At the r2SCAN meta-GGA level, AlNbN$_{2}$ (11-20) (R-3m, rhombohedral) (d$_{slab}$ = 4.3 Å) shows a specific surface energy of 2.92 J m⁻².

At the DFT-LDA level, RhPtAl$_{2}$ (1 1 0) (P4/mmm, tetragonal) (d$_{slab}$ = 4.4 Å) shows a specific surface energy of 1.88 J m⁻².

According to DFT (PBEsol), PbCdSSe (11-20) (R3m, rhombohedral) (d$_{slab}$ = 4.0 Å) has a specific surface energy of 0.20 J m⁻².

According to DFT (PBEsol), Sc$_{2}$InN$_{3}$ (10-10) (P-3m1, trigonal) (d$_{slab}$ = 11.1 Å) has a specific surface energy of 2.91 J m⁻².